Calculated properties

When the etch step *HfF3 + HF(g) → *HfF3-F + H (on 1 OH) (HF splitting its H-F bond; once the site has reacted with 3 HF) on clean m-HfO2(001) (A = 1.06 nm² per surface cell) is calculated with RPBE//r2SCAN+rVV10 (remark: not checked against measurements; the surface is metastable, as it has a lower form), the adsorption energy before reaction (negative if bound) is -0.39 eV and the reaction energy (from the separated reactants to the product) is -0.77 eV.

We ran r2SCAN with semicore states on a Zn atom (bonded to 4 O at 1.91 to 2.03 Å) (the 2nd highest in coupling of 3 such) in amorphous In-Zn oxide (In:Zn = 1:1) (defect-free, quenched sample 1) (remark: such values missed their lab check; a learned potential made the glass) and found that its quadrupole coupling C_Q of ⁶⁷Zn is 11.3 MHz.

When the TaH2F + F channel of gas-phase TaH2F2 dissociation is calculated with ωB97M-V//ωB97X-D3(BJ) (remark: not checked against measurements), the bond dissociation energy at 0 K is 6.67 eV.

When a free pair of neutral sulfur and platinum atoms (lowest state found, E(AB) − E(A) − E(B)) is calculated with scalar-relativistic Hartree-Fock (remark: not checked against measurements; lacks spin-orbit coupling, which matters here), the interaction energy (1.6 Å apart) is 4.897 eV, the interaction energy (1.8 Å apart) is 0.069 eV and the interaction energy (2 Å apart) is -1.198 eV.

When a gain peak (mostly the antisymmetric N-H stretch of hydrogen-bonded NH2 bonded to Hf and Si) in the infrared difference spectrum (after less before, reacting groups only, field normal to the surface, 20 cm-1 line width) of the step N-H* + Hf(OMe)4 → N-Hf(OMe)3* + MeOH on β-Si3N4(0001) functionalized with NH2 at 6.0/nm² and NH at 6.0/nm² (A_cell = 1.5 nm²) is calculated with r2SCAN+rVV10 (remark: not checked against measurements; the product may have lower forms), the infrared intensity gained (per cell, as that of one line of the same height) is 19 km/mol.

When polar orthorhombic (Pca21) HfO2 with Zr on 75% of the cation sites (stress-free, one quasi-random Zr24Hf8O64 cell, uniform polarization reversal through the tetragonal structure) is calculated with r2SCAN+rVV10, the volume per cation site (at the transition state) is 33.76 Å³ and the theoretical band gap (at the transition state) is 4.75 eV.

We ran transition-state theory on optB88-vdW//r2SCAN+rVV10 on MoCl5 adsorbed on a full inhibitor layer of trichloro(propyl)silane (bound by Si(nPr)Cl3 → SiC3H7* + 3 Cl*; 1.3 per nm²) on clean tungsten (110) surface (1.48 nm² supercell, gas pressure 10 Pa) (remark: not checked against measurements; the inhibitors move aside, over an unknown barrier; with estimated vibrations) and found that its log10 of the equilibrium fractional coverage by the intact molecule, ignoring reactions (400 °C) is 0.0.

When an O atom (bonded to 2 Ga and 1 Zn at 1.81 to 1.97 Å) in amorphous InGaZnO_x (In/Ga/Zn molar ratio 1/3/2) (melt-quench model no. 7, without defects) is calculated with HSE06 on r2SCAN geometries (remark: such values missed their lab check; a learned potential made the glass), the quadrupole coupling C_Q of ¹⁷O is 5.93 MHz.

When RP-structured Ca3Zr2O7 (stress-free, space group Cmc21, the ideal Ruddlesden-Popper cell's axes a ≤ b, single domain at 0 K and fixed strain) is calculated with DFT-LDA (remark: not checked against measurements), the permittivity between fields of ±1 MV/cm (along b) is 24.5, the polarization induced by 1 MV/cm (along b, in the stiffer sense) is 2.06 μC/cm², the energy density stored at 1 MV/cm (along b, in the stiffer sense) is 1.03 J/cm³, the polarization induced by 1 MV/cm (along b, in the softer sense) is 2.10 μC/cm² and the energy density stored at 1 MV/cm (along b, in the softer sense) is 1.05 J/cm³.

When the gas-phase dissociative ionization e⁻ + Ir(EtCp)(CO) → Ir(EtCp)⁺ + CO + 2 e⁻ is calculated with ωB97M-V//ωB97X-D3(BJ) (remark: not checked against measurements; a ground state's spin is unsure), the thermochemical threshold energy at 0 K is 8.97 eV.

When CH3CH(CH3)CH3 adsorbed on the Al/Co termination of CoAl(110) is calculated with r2SCAN+rVV10//rev-vdW-DF2 (remark: the same calculation in rev-vdW-DF2 missed its lab check on binding energies; the slab's lower magnetic state isn't used), the harmonic free energy of adsorption at 10 Pa (200 °C) is 0.57 eV, the harmonic free energy of adsorption at 10 Pa (300 °C) is 0.79 eV and the harmonic free energy of adsorption at 10 Pa (400 °C) is 1.02 eV.

When the gas-phase reaction GeEt2 → GeHEt + C2H4 is calculated with ωB97M-V//PBE0-D3(BJ) (remark: not checked against measurements), the reaction enthalpy at 298 K is 116.4 kJ/mol, the Gibbs energy of reaction at 298 K and 1 bar is 71 kJ/mol, the Gibbs energy of reaction at 500 K and 1 bar is 39 kJ/mol and the Gibbs energy of reaction at 700 K and 1 bar is 7 kJ/mol.

When gaseous WF3 is calculated with PBE0-D3(BJ), the dipole moment is 0.00 D, the HOMO energy is -6.55 eV, the theoretical HOMO-LUMO gap is 3.79 eV, the zero-point energy is 15.3 kJ/mol, the standard entropy at 298 K is 318 J/(mol K) and the harmonic wavenumber of the strongest infrared band is 692 cm-1.

We ran HSE06 on r2SCAN geometries on an O atom (bonded to 1 In, 1 Ga and 2 Zn at 1.87 to 2.15 Å) in amorphous In-Ga-Zn oxide (In:Ga:Zn = 3:1:2) (defect-free, quenched sample 1) (remark: such values missed their lab check; a learned potential made the glass) and found that its quadrupole coupling C_Q of ¹⁷O is 2.91 MHz.

We ran r2SCAN + harmonic transition-state theory on a Si•(Si₂O) dangling bond near the SiO2/Si0.75Ge0.25(001) interface with the Si0.75Ge0.25 held to the Si in-plane lattice (0.7 Å into the Si0.75Ge0.25 from interface 2, total charge -1, reaction: Si-H + H in a bond of the channel → bare Si + H2) (remark: one path at one site in one model; the bonds that change differ from those named; only H's modes are counted; no tunnelling; the same calculation in HSE06 missed its lab check) and found that its kinetic isotope effect on the forward rate, hydrogen over deuterium (at 125 °C) is 3.0 and its kinetic isotope effect on the forward rate, hydrogen over deuterium (at 400 °C) is 2.0.

When benzotriazole adsorbed on bare anatase TiO2(101) (coverage 0.86 per nm², intact) is calculated with ωB97M-V//r2SCAN+rVV10, the adsorption energy (negative if bound) is -1.38 eV.

When the product complex of the gas-phase protolysis Ir(acac)(cod) + HCl → Ir(cod)Cl + Hacac (singlet; Hacac: acetylacetone (enol), acac: acetylacetonate, cod: 1,5-cyclooctadiene) is calculated with r2SCAN-D4//ωB97X-D3(BJ) (remark: not checked against measurements), the enthalpy at 298 K relative to the separated reactants is -47.0 kJ/mol.

We ran rev-vdW-DF2 on Al(hfac)(CH3) adsorbed on Al-terminated θ-CuAl2(001) (hfac: hexafluoroacetylacetonate) and found that its net Bader charge on the adsorbate is -2.46 e, its work function change on adsorption (one adsorbate per 1.83 nm²) is 0.36 eV and its highest harmonic wavenumber of the adsorbate is 3061 cm-1.

When adsorbed BHOC(CH3)(CHC(CH3)(O)) on Ir(211) is calculated with rev-vdW-DF2, the longest C-C bond length within the adsorbate is 1.51 Å.

When Si–O bond cleavage in Si(OH)3-OSi(OH)3 (a cluster model of SiO2) by HF2⁻ in aqueous solution (plus 3 explicit H2O, etchant conc. 1 M, proceeding associatively) is calculated with r2SCAN-D4/SMD//B3LYP-D4 (remark: this method missed its lab check; the change with temperature is unreliable), the log10 of the Eyring rate per bond in s⁻¹ (80 °C, 1 mol/L of etchant) is 6.0.

We ran r2SCAN+rVV10 on monoclinic (P21/c) Hf0.5Zr0.5O2 with Y on 6.25% of the cation sites, Ce on 3.12% of the cation sites and compensating vacancies on 1.56% of the O sites (stress-free, one quasi-random Zr15Hf14Y2CeO63 cell) and found that its effective coordination number of Ce is 6.3, its mean bond length of Ce is 2.255 Å, its effective coordination number of O is 3.4 and its mean bond length of O is 2.141 Å.

When the gas-phase reaction SiF4 + H2O → SiF3(OH) + HF is calculated with ωB97M-V//PBE0-D3(BJ), the reaction enthalpy at 298 K is 28.9 kJ/mol, the Gibbs energy of reaction at 298 K and 1 bar is 24 kJ/mol, the Gibbs energy of reaction at 500 K and 1 bar is 20 kJ/mol and the Gibbs energy of reaction at 700 K and 1 bar is 16 kJ/mol.

We ran r²SCAN on Ge-site Al impurity at the 30-degree Shockley partial dislocation in germanium (space group Fd-3m, no. 227) (Burgers vector 1/6⟨112⟩, line along ⟨110⟩, glide plane (111), core structure: glide set, with its core atoms paired along the line, one defect per 16.1 Å of line) and found that its distance from Al to its nearest atom (in the bulk, charge -1) is 2.45 Å and its Löwdin charge of Al (in the bulk, charge -1) is 0.14 e.

We ran rev-vdW-DF2//r2SCAN+rVV10 on the etch step (*O)2SiF2 + HF(g) + HF(g) → (*O)SiF3 + *OH + HF(g) (HF breaking the Si-O back bond, with a second HF as the proton's relay; once the site has reacted with 1 HF) on amorphous SiO2 with an OH coverage of 4.1 nm⁻² (1.45 nm² cell, Si site starting with 1.57 and 1.58 Å bonds to F and 1.59 and 1.61 Å bonds to O) (remark: r2SCAN+rVV10 missed its lab check on barriers; one patch of a glass that a learned potential made; one site of one small amorphous model; the surface is metastable, as it has a lower form) and found that its activation barrier (from the adsorbed state) is 1.24 eV, its transition-state energy (relative to the separated reactants) is 0.03 eV and its reverse barrier (from the adsorbed products) is 1.17 eV.

When Mo(CO)6 adsorbed on a full inhibitor layer of methanethiol (bound by MeSH + OH* → CH3S* + H2O; 4.5 per nm²) on amorphous Al2O3 with 7.2 OH/nm² (slab cell with a surface area of 1.11 nm²) is calculated with transition-state theory on rev-vdW-DF2//r2SCAN+rVV10 (remark: not checked against measurements; one patch of a glass that a learned potential made; the slab has a lower form; with estimated vibrations), the Arrhenius activation energy of molecular desorption (250 °C) is 0.43 eV, the log10 of the rate constant of molecular desorption in s⁻¹ (150 °C) is 11.3, the log10 of the rate constant of molecular desorption in s⁻¹ (250 °C) is 12.3 and the log10 of the rate constant of molecular desorption in s⁻¹ (350 °C) is 12.9.

When gaseous LaF (name: lanthanum monofluoride) is calculated with r2SCAN-D4//ωB97X-D3(BJ), the electronic energy of the triplet relative to the singlet is 0.01 eV.

When fluorite-type scandium dihydride (space group Fm-3m, no. 225) is calculated with rev-vdW-DF2 (remark: not checked against measurements), the harmonic enthalpy of formation at 298 K (from solid Sc and H2 gas at 1 bar) is -0.704 eV/atom.

When gaseous PtCl (name: platinum monochloride) is calculated with binary-encounter-Bethe (BEB) theory on Hartree-Fock orbitals with an ωB97M-V threshold (remark: not checked against measurements; Hartree-Fock's electronic state may differ from DFT's), the total electron-impact ionization cross section at 70 eV is 10.0 Å², the total electron-impact ionization cross section at 100 eV is 9.67 Å², the total electron-impact ionization cross section at 200 eV is 7.69 Å², the total electron-impact ionization cross section at 500 eV is 4.54 Å² and the total electron-impact ionization cross section at 1000 eV is 2.76 Å².

We ran PBEsol on rescaled r2SCAN geometries on an isolated 0.21 nm thick (110) slab of rhodium aluminide (space group Pm-3m, no. 221) (1-atom-thick layer) (remark: this method missed its lab check on elements' work functions) and found that its work function is 5.19 eV.

When Fe on Al's site in Al3Sc (space group Pm-3m) is calculated with PBEsol on r2SCAN geometries (remark: not checked against measurements), the solution energy (against bulk Fe and bulk Al) is 0.47 eV.

We ran PBEsol ΔSCF on r2SCAN+rVV10 geometries on an In atom (bonded to 3 Cl) of gaseous indium trichloride (InCl3) (gas phase, single molecule) (remark: its lab check passed, but lacked some of these elements; its calibration, in a metal, may not carry over) and found that its core-level In 3d5/2 binding energy (from the vacuum level, calibrated to one measured line) is 453.15 eV.

When SiBr2 adsorbed on the Si-terminated NbSi2(10-12) surface is calculated with detailed balance with unit sticking on r2SCAN+rVV10//rev-vdW-DF2 (remark: the same calculation in rev-vdW-DF2 missed its lab check on binding energies), the log10 of the desorption rate constant in s⁻¹ (200 °C) is -7.4, the log10 of the desorption rate constant in s⁻¹ (300 °C) is -3.2 and the log10 of the desorption rate constant in s⁻¹ (400 °C) is -0.3.